Crystal  System  Functional  Remark  Result
vacant O site with 2 N occupying 2 adjacent O sites, near the amorphous HfO2/amorphous In3GaZn2O8 interface  0.1 Å into the amorphous HfO2 from interface 1  HISS  one site in one model; the defect moves or rebonds away from this site; an unsure charge correction; the same calculation in HSE06 missed its lab check  transition level above valence band of amorphous In3GaZn2O8 (+4/+3) 1.78 eV
In vacancy with 3 added H atoms near the amorphous Al2O3/amorphous In3GaZn2O8 interface  2.3 Å into the amorphous In3GaZn2O8 from interface 1  HISS  one site in one model; a metastable level in HSE06; the glass itself may hold the carrier; the same calculation in HSE06 missed its lab check  transition level above valence band of amorphous In3GaZn2O8 (+2/+1) 2.32 eV; transition level above valence band of amorphous In3GaZn2O8 (+1/0) 0.87 eV